Task: estimate the r²SCAN result for Zr3C2S in P63/mmc.
Answer: phonon-limited in-plane resistivity ρ_ab at 300 K 15.75 μΩ·cm, phonon-limited electrical resistivity ρ_c at 300 K 33.60 μΩ·cm, electron-phonon coupling constant λ 0.181 and electronic MFP λ_e (T = 300 K) 16.02 nm